r2SCAN ΔSCF on r2SCAN+rVV10 geometries predicts that a surface W atom (bonded to H and 10 W, and to Si of the adsorbate; level with the adsorbate-free surface's top heavy atom; one of 2 alike) beside reacted SiH2(NEt2)2 (split into C8H21N2Si (on W) and H (on W)) on bare W(110) surface (at a coverage of 0.67/nm²) (remark: its lab check passed, but had no case like this; other products may be lower) has a W 4f7/2 core-level binding energy relative to E$_{F}$ (calibrated against one experimental peak) of 31.10 eV, a tungsten 4f7/2 core-electron binding energy shift (ΔCEBE) from the same level in the substrate of -0.30 eV, an initial-state contribution to the W 4f7/2 core-level shift relative to the substrate peak of -0.22 eV and a final-state contribution to the W 4f7/2 core-level shift relative to the substrate peak of -0.08 eV.